DFT results

- a shorted capacitor of tetragonal (P4mm) KNbO3 (001) between V(001) electrodes, 16 cation planes thick, ending in NbO2 below and KO above, bcc V strained to fit the film, abrupt single-domain model, polarized away from the top interface, reached by spontaneous reversal from the opposite polarity: r2SCAN+rVV10 (remark: the same calculation in HSE06 missed its lab check; the electrode is strained by up to 5.8%; sensitive to the k-mesh; carriers spilled into the film in r2SCAN+rVV10, so barriers and fields reflect a pinned band edge, not the interface) electron barrier (interface that the polarization points away from) -0.38 eV, electron barrier (interface that the polarization points toward) -0.23 eV, hole barrier (interface that the polarization points away from) 2.36 eV, hole barrier (interface that the polarization points toward) 2.21 eV